DFT (r2SCAN) run on trigonal Y3ScC2Se2 (P3m1), (11-20) surface plane, 5.5 Å film finished: E_vac − E_VBM = 3.66 eV